Simulation summary

compound  space group  method  result
triclinic Ba7CaCr8F40  P1, triclinic  r2SCAN+U  calculated Eg^SOC 3.80 eV
orthorhombic Ag3CuTa12O32  P222, orthorhombic  DFT-HSE06  calculated Eg^SOC 2.78 eV; crystallographic density Dx 9.63 g/cm³; energy above the convex hull of competing phases 46 meV atom⁻¹
triclinic Sr8CaHg7S16  P-1, triclinic  HSEsol  calculated Eg^SOC 2.80 eV; crystallographic density Dx 5.34 g/cm³; energy above the convex hull of competing phases 74 meV atom⁻¹
triclinic CaCd15Be8O24  P1, triclinic  r2SCANh  calculated Eg^SOC 2.07 eV; crystallographic density Dx 6.30 g/cm³; energy above the convex hull of competing phases 89 meV atom⁻¹
monoclinic CdZn11W12O48  C2, monoclinic  r2SCANh  calculated Eg^SOC 4.18 eV; crystallographic density Dx 7.96 g/cm³; energy above the convex hull of competing phases 4 meV atom⁻¹
Ag16CdBe7Si8Te32  I-4  HSEsol  calculated Eg^SOC 1.48 eV; crystallographic density Dx 5.86 g/cm³; energy above the convex hull of competing phases 1 meV atom⁻¹
tetragonal Al16SnSi7Se8  I-4, tetragonal  r2SCANh  calculated Eg^SOC 1.65 eV; crystallographic density Dx 3.01 g/cm³; energy above the convex hull of competing phases 80 meV atom⁻¹
triclinic SnTe7S8O32  P1, triclinic  DFT-HSE06  calculated Eg^SOC 3.72 eV; crystallographic density Dx 4.02 g/cm³; energy above the convex hull of competing phases 118 meV atom⁻¹